Task: estimate the DFT-PBE result for Ca$_2$CdZnO$_4$ (space group Pm, No. 6).
Answer: average distance from the Ca site to its 4 nearest neighbors 2.254 Å

Task: estimate the DFT-PBEsol result for CaZn$_2$O$_3$ (space group C2, No. 5).
Answer: average distance from the Ca site to its 4 nearest neighbors 2.219 Å